{"formula": "oxygen vacancy (V_O) in amorphous indium gallium zinc oxide with In:Ga:Zn = 1:1:4", "case": "156-atom sample no. 2, Fermi level at the conduction band minimum, against ½O2", "xc": "HSE06 (relaxed in HSE06)", "remark": "a learned potential made the glass; not checked against measurements", "lowest defect formation energy over all sites, charge state 0 [eV]": 2.71}
{"formula": "an O vacancy in amorphous In-Ga-Zn oxide (In:Ga:Zn = 3:2:1)", "case": "174-atom sample no. 6, Fermi level at the conduction band minimum, against ½O2", "xc": "HSE06", "remark": "a learned potential made the glass; not checked against measurements", "lowest defect formation energy over all sites, charge state +2 [eV]": 1.88, "lowest defect formation energy over all sites, charge state 0 [eV]": 2.56}
{"formula": "an O vacancy in amorphous In-Zn oxide (In:Zn = 1:3)", "case": "153-atom sample no. 6, Fermi level at the conduction band minimum, against ½O2", "xc": "HSE06", "remark": "a learned potential made the glass; not checked against measurements", "lowest defect formation energy over all sites, charge state +2 [eV]": 1.47, "lowest defect formation energy over all sites, charge state 0 [eV]": 2.59}
{"formula": "oxygen vacancy (V_O) in amorphous indium gallium zinc oxide with In:Ga:Zn = 2:1:3", "case": "162-atom sample no. 3, Fermi level at the conduction band minimum, against ½O2", "xc": "HISS", "remark": "a learned potential made the glass; not checked against measurements", "lowest defect formation energy over all sites, charge state 0 [eV]": 3.18}
{"formula": "oxygen vacancy in amorphous InGaZnO4 (cooling rate 270 K/ps)", "case": "168-atom sample no. 5, Fermi level at the conduction band minimum, against ½O2", "xc": "HSE06 (relaxed in HSE06)", "remark": "a learned potential made the glass; not checked against measurements; corrected for the glass's own relaxation", "lowest defect formation energy over all sites, charge state +2 [eV]": 2.57}
{"formula": "oxygen vacancy (V_O) in amorphous indium gallium zinc oxide with In:Ga:Zn = 1:3:6", "case": "154-atom sample no. 4, Fermi level at the conduction band minimum, against ½O2", "xc": "HSE06", "remark": "a learned potential made the glass; not checked against measurements; corrected for the glass's own relaxation", "lowest defect formation energy over all sites, charge state +2 [eV]": 2.78}
{"formula": "a-In-Ga-O (In:Ga = 3:1) containing an H_i defect", "case": "180-atom sample no. 8, Fermi level at the conduction band minimum, against ½H2", "xc": "HSE06 (relaxed in HSE06)", "remark": "a learned potential made the glass; not checked against measurements", "lowest defect formation energy over all sites, charge state +1 [eV]": -1.54, "energy of formation at the most favourable site (charge -1, only the hydride included at -1) [eV]": 1.26}
{"formula": "H_i in a-In-Ga-Zn-O (In:Ga:Zn = 1:3:2)", "case": "168-atom sample no. 8, Fermi level at the conduction band minimum, against ½H2", "xc": "HISS", "remark": "a learned potential made the glass; not checked against measurements; includes a lasting rearrangement of the glass", "lowest formation energy over all sites for a hydroxyl next to two trapped electrons at charge -1 [eV]": -0.92}
{"formula": "an O vacancy in amorphous In-Ga oxide (In:Ga = 1:2)", "case": "mean over samples, Fermi level at the conduction band minimum, against ½O2", "xc": "HSE06 (relaxed in HSE06)", "remark": "a learned potential made the glass; not checked against measurements", "lowest defect formation energy over all sites, charge state +2 [eV]": 2.36, "lowest defect formation energy over all sites, charge state 0 [eV]": 2.58}
{"formula": "oxygen vacancy (V_O) in amorphous indium gallium zinc oxide with In:Ga:Zn = 4:1:1", "case": "174-atom sample no. 1, Fermi level at the conduction band minimum, against ½O2", "xc": "DD-PBE0", "remark": "a learned potential made the glass; not checked against measurements", "lowest defect formation energy over all sites, charge state 0 [eV]": 2.44}
{"formula": "oxygen vacancy (V_O) in amorphous indium gallium zinc oxide with In:Ga:Zn = 1:2:1", "case": "171-atom sample no. 6, Fermi level at the conduction band minimum, against ½O2", "xc": "HSE06", "remark": "a learned potential made the glass; not checked against measurements", "lowest defect formation energy over all sites, charge state +2 [eV]": 2.37, "lowest defect formation energy over all sites, charge state 0 [eV]": 2.45}
{"formula": "H_i in a-In-Ga-Zn-O (In:Ga:Zn = 3:1:1)", "case": "168-atom sample no. 1, Fermi level at the conduction band minimum, against ½H2", "xc": "HSE06 (relaxed in HSE06)", "remark": "a learned potential made the glass; not checked against measurements", "lowest defect formation energy over all sites, charge state +1 [eV]": -1.25, "energy of formation at the most favourable site (charge -1, only the hydride included at -1) [eV]": 0.94}
{"formula": "interstitial H in amorphous In-Ga-Zn oxide (In:Ga:Zn = 2:1:2)", "case": "161-atom sample no. 4, Fermi level at the conduction band minimum, against ½H2", "xc": "r²SCAN", "remark": "a learned potential made the glass; not checked against measurements", "energy of formation at the most favourable site (charge -1, only the hydride included at -1) [eV]": 1.00}
{"formula": "a-Ga2O3 containing one V_O", "case": "180-atom sample no. 6, Fermi level at the conduction band minimum, against ½O2", "xc": "DD-PBE0", "remark": "a learned potential made the glass; not checked against measurements", "lowest defect formation energy over all sites, charge state 0 [eV]": 3.04}
{"formula": "an O vacancy in amorphous In-Ga oxide (In:Ga = 1:1)", "case": "mean over samples, Fermi level at the conduction band minimum, against ½O2", "xc": "DD-PBE0", "remark": "a learned potential made the glass; not checked against measurements", "lowest defect formation energy over all sites, charge state +2 [eV]": 2.73, "lowest defect formation energy over all sites, charge state 0 [eV]": 2.46}
{"formula": "interstitial H in amorphous In-Zn oxide (In:Zn = 1:2)", "case": "156-atom sample no. 4, Fermi level at the conduction band minimum, against ½H2", "xc": "DD-PBE0", "remark": "a learned potential made the glass; not checked against measurements; includes a lasting rearrangement of the glass", "lowest formation energy over all sites for a hydroxyl next to two trapped electrons at charge -1 [eV]": 0.07}